{"compound": "Sr3PbO4", "space_group": "R3m", "system": "(21-31) surface", "method": "r2SCAN", "specific surface energy [J m⁻²]": 0.6}